{"formula": "ZrNBr(0001) slab", "sg": "R-3m", "case": "Br-terminated, with Zr beneath", "xc": "r2SCAN+rVV10", "E_surf [J/m^2]": 0.14}
{"formula": "ErMn₂(0001) slab", "sg": "P6₃/mmc", "case": "terminated by a half layer of Mn, with Er beneath", "xc": "r2SCAN", "E_surf [J/m^2]": 1.58}